Simulation summary

Formula & System & Functional & Remark & Mean F-Al ICOHP (added F bonded to 1 Al) [eV] & Mean F-Al bond order ICOBI (added F bonded to 1 Al) \\
\hline
initially bare α-Al2O3(1-102), after adsorbing 12.3 HF per nm² & 1.22 nm² cell & r2SCAN+rVV10 & a rebuilt layer, which a real surface needn't reach; from a provisional projection & -6.90 & 0.52 \\